Simulation summary

Task: estimate the AK13 result for tetragonal BTO (No. 99) ([100]–[001] shear strain: +1.8%).
Answer: threshold energy for strong absorption (10 per micrometer) 3.195 eV, R at 589 nm 18.28 %, RI at 589 nm 2.494, extinction coefficient at 589 nm 0.000, RI at 193 nm 2.024 and extinction coefficient at 193 nm 1.074
In experiments on unstrained BaTiO3 (P4mm), the refractive index is 2.4 (average).

Q: What does r2SCAN give for SnGe7C2 (No. 119) (uniaxial strain ε = +0.75% along [100])?
A: The elastic strain energy is 0.275 meV/atom and the uniaxial stress σ (positive in tension) is 0.659 GPa.

Task: estimate the r2SCAN result for CoFeVGe (No. 99).
Answer: mass per unit volume 8.230 g/cm³, average nearest-neighbor distance 2.473 Å, unit-cell edge length a 2.961 Å, lattice parameter c 5.487 Å and mean distance d_avg of the 14 nearest atoms from the Fe site 2.663 Å

Q: What does HSE06 give for MoCrC2 (No. 187)?
A: The computed energy gap is 0.00 eV.

Q: What does HSE06 give for calcium pyroniobate (No. 12)?
A: The computed energy gap is 5.70 eV.
Experiment gives Ca2Nb2O7 (phase not stated) a band gap of 4.3 eV (powder).

Q: What does PET-MAD-S 1.6 (machine-learned potential) give for Pb2AgLiTe2F2 (No. 115)?
A: The compression modulus is 47 GPa.

Task: estimate the MACE-MPA-0 (machine-learned potential) result for Ni8FeCo (Cmmm) (remark: without LO-TO splitting).
Answer: highest optical phonon frequency at Γ 263 cm-1

Task: estimate the rVV10 result for Bi2Sr3O4Te2 (No. 166).
Answer: θ_D^el 209.3 K